Formula, Symmetry, Case, measured, Theory, Theoretical VBM–CBM gap [eV]
Bi2SnO5, Cmc21, -, -, HSE, 2.93
Sn8Ge3Pb5, Pm, -, -, r²SCAN, 0.00
HfSn3SSe7, Cm, -, -, GW (G₀W₀@r²SCAN), 0.65
CSe, Pnma, -, -, r²SCAN+D3(BJ), 2.67
KCsTeF6, P312, -, -, PBEsol+D3, 4.10
chalcopyrite ZnSnP2, I-42d, +1% biaxial strain in the (001) plane, unstrained ZnSnP2 (I-42d): band gap 1.66 eV, B3LYP, 1.83
PtCoLa2C, P4/mmm, -, -, GGA-PBEsol, 0.00
CrAl2, Pnma, no spin, -, SOGGA, 0.00
HfVPt2Se8, P2/m, spins alternating (001) planes, -, HSE06+D3(BJ), 0.00
SnLaSbO6, P312, -, -, HSE, 5.07
Cd3BeMg2S6, P3m1, -, -, DD-r²SCANH, 3.18
HgGaAlSe3Te, P1, -, -, HSE, 2.01